DFT results

Calculations on the (100) face of tin hafnium oxide SnHfO4 (space group Cmmm) (6.8 Å thick film) with DFT-r2SCAN yield a surface energy γ of 1.0 J/m².